First-principles data

Compound, Symmetry, System, Theory, Remark, Lattice thermal conductivity κL of an individual 100 nm crystallite along the a axis [W/(m·K)], Lattice thermal conductivity along the b axis within a single 100 nm grain [W/(m·K)], Intragrain lattice thermal conductivity along c for a grain size of 100 nm [W/(m·K)]
Ag2Mn2AlS6, "C2/m, monoclinic", at a temperature of 300 K, DFT-r2SCAN, "metallic, and in good metals electrons carry most of the heat; the lattice part leaves out scattering by electrons, so may be too high", 1.4, 1.6, 0.62
Sr2CuZn2P3, P63/mmc, at 300 K, DFT-r2SCAN, -, 4.8, 4.8, 2.2
Zn2InTaN4, "Pmn2_1, orthorhombic", at a temperature of 600 K, DFT-r2SCAN, -, 8.8, 6.5, 8.6
AgZnNi2F8, "C2/m, monoclinic", at a temperature of 600 K, r2SCAN+U, -, 2.1, 2.0, 2.5
angelellite (Fe4O3(AsO4)2), "P-1, triclinic", at a temperature of 300 K, r2SCAN+U, -, 4.3, 4.8, 3.5
Gd2CF2, "P-3m1, trigonal", at a temperature of 300 K, DFT-r2SCAN, -, 4.8, 4.8, 3.0
LiTaO2, "P6_3/mmc, hexagonal", at a temperature of 600 K, DFT-r2SCAN, -, 12, 12, 1.8
AgCrO2, P2/c, at 600 K, r2SCAN+U, -, 10, 15, 15
CuNiP2O7, "C2, monoclinic", at a temperature of 300 K, r2SCAN+U, -, 1.3, 1.6, 1.6
Ba3HfZr2O9, "P-3m1, trigonal", at a temperature of 300 K, DFT-r2SCAN, -, 4.0, 4.0, 3.8
Co3V2O8 (cobalt(II) orthovanadate), "Cmc2_1, orthorhombic", at a temperature of 300 K, r2SCAN+U, -, 4.5, 3.6, 4.7
Yb3P6O6N8, P-3, at 300 K, DFT-r2SCAN, -, 1.8, 1.8, 0.61